Simulation summary

compound & space group & system & theory & remark & smallest-magnitude principal value of the ⁴⁷Ti hyperfine tensor [MHz] & intermediate-magnitude principal value of the ⁴⁷Ti hyperfine tensor [MHz] & ⁴⁷Ti principal hyperfine coupling constant (largest in magnitude) [MHz] & core contribution to A$_{iso}$(⁴⁷Ti) [MHz] \\
\hline
monoclinic gallium oxide & - & complex of a titanium dopant on a gallium site and a silicon dopant on a gallium site, charge +1, spin 1/2, on the Ga site with 4 O at a mean 1.84 Å and the Ga site with 6 O at a mean 2.00 Å, about Cs symmetry, nucleus: Ti with 6 O at 1.96 to 2.14 Å, part of the defect and with the most spin & HSE06 hybrid DFT & transition-metal guests' couplings missed their lab check; much of the isotropic part may be the PAW potential's error; the orbital term is left out, and may be large & 16.0 & 28.1 & 74.2 & 61.0 \\
rutile TiO2 & P42/mnm & Mg on Ti's site next to a vacancy of O, charge -1, spin 1/2, about C1 symmetry, nucleus: Ti with 6 O at 1.88 to 2.02 Å, 2.93 Å from the atom with the most spin & HSE06 hybrid DFT & hardly checked against measurements for such a metal; much of the isotropic part may be the PAW potential's error; the orbital term is left out, and may be large & 0.00 & 0.85 & -1.71 & 3.06 \\